At the DFT-PBEsol level, La1 Pd1 Y1 Zn1 (space group Amm2) shows a bulk modulus of 66 GPa.
At the MACE-MPA-0 (machine-learned potential) level, Ga1 La1 Pd2 (space group P6_3/mmc) shows a shear modulus (Hill average) of 30.44 GPa, a Young's modulus (Hill average) of 80.15 GPa, an elastic constant C11 of 125.1 GPa, an elastic constant C12 of 63.59 GPa, an elastic constant C13 of 46.25 GPa and an elastic constant C33 of 100.5 GPa.